Computed values

Calculations on ordered Mg₀.₅Zn₀.₅S (Pmc2₁) with PBEsol+D3(BJ) yield an electron effective mass of 0.21 m0.